DFT results

PET-MAD-S 1.6+D3(BJ) (machine-learned potential) gives CaIn$_2$TeS$_3$ in C2, #5 a formation enthalpy of -1.10 eV/atom.

MS0 predicts that TiWO$_5$ in Cm, #8 has a hole eff. mass (directional harmonic avg.) of 2.335 m_0.

rVV10 gives the $\mathrm{Ru_{Ta}}$ defect in 2Ha-TaSe$_2$ (1 in 8) a density of electronic states g(E) within roughly 0.4 eV on either side of the Fermi level of 0.468 states/eV per atom, a spin polarisation near the Fermi level of -0.85 %, a total spin moment per cell of 0.746 μ_B and a maximum local spin moment of 0.139 μ_B.

DFT (r2SCAN) gives Hg$_4$Mg$_8$Te$_7$SSe$_4$ in P3m1, #156 a calculated bandgap energy of 0.71 eV.

r2SCAN+D4+SOC gives a neutral Te vacancy (site 3 of 3) in Cd8S5Te3 in Cm (32-atom cell, from the pure elements) (remark: doubtful: it includes the strain energy of another functional's geometry) a ΔE$_f$ of 2.42 eV.

DFT (r2SCAN) gives Ba$_3$SrPt$_2$O$_9$ in P$\bar{3}$m1, #164 a density of electronic states g(E) within roughly 0.4 eV on either side of the Fermi level of 0.639 states/eV per atom.

DFT (r2SCAN) predicts that the $\mathrm{Al_{Cu}}$ defect in chalcopyrite CuGaTe$_2$ (1 in 8) has a lattice parameter along the a axis of 6.108 Å, a lattice constant c of 12.07 Å, an average nearest-neighbor distance at the 4-coordinate dopant site of 2.636 Å and a change in cell volume per atom of 2.964 %.

DFT (LDA) gives VCl$_3$ in C2/m, #12 a total magnetic moment per atom of 0.50 μ_B/atom.

SevenNet-l3i5 (machine-learned potential) gives LaCo$_2$Zn$_5$ in Immm, #71 a Hill-averaged shear modulus G$_H$ of 25.32 GPa, an aggregate Young's modulus Y (VRH) of 69.21 GPa, a Poisson's ratio (Voigt–Reuss–Hill average) of 0.367, a speed of sound (longitudinal, polycrystalline) of 4.055 km s⁻¹, a shear sound speed (polycrystalline) of 1.860 km s⁻¹ and a Debye temperature Θ$_D$ from the average sound velocity of 244.8 K.

HSE06+D3(BJ) predicts that the $\mathrm{S_{Se}}$ defect (site 1 of 2) in Pd$_3$Se$_4$ in R$\bar{3}$m, #166 (1 in 16) has a density of electronic states g(E) within roughly 0.4 eV on either side of the Fermi level of 0.295 states/eV per atom.

TASK predicts that FePt$_3$ in P4/mmm, #123 has a density of electronic states g(E) within roughly 0.4 eV on either side of the Fermi level of 0.639 states/eV per atom and a maximum local spin moment of 3.706 μ_B. In the lab, FePt3 (Cu3Au type, Pm-3m) shows an ordered moment of 3.3 μB (for Fe, atomically ordered, neutron diffraction).

vdW-DF-cx predicts that Ti3Nb in Amm2 (remark: doubtful: it includes the strain energy of another functional's geometry) has a formation enthalpy of 0.05 eV/atom.

rev-vdW-DF2 gives the (100) surface of MoPd3 in I4/mmm (3.8 Å film) an E$_{vac}$ − E$_F$ of 5.27 eV.

rVV10 gives the neutral $\mathrm{Mo_{W}}$ defect in TaW$_2$MoSe$_8$ in P$\bar{6}$m2, #187 (36-atom cell) a density of electronic states g(E) within roughly 0.4 eV on either side of the Fermi level of 0.237 states/eV per atom.

hybrid DFT (HSE06) predicts that the $\mathrm{Cu_{Ni}}$ defect in Y$_2$NiZn in Fm$\bar{3}$m, #225 (25% Cu) has a density of electronic states g(E) within roughly 0.4 eV on either side of the Fermi level of 0.551 states/eV per atom.

optB88-vdW gives the Sr$_3$Ca$_5$ (11$\bar{2}$0) surface in R$\bar{3}$m, #166 (8.0 Å film) (remark: doubtful: it includes the strain energy of another functional's geometry) a surface energy γ of 0.50 J/m2.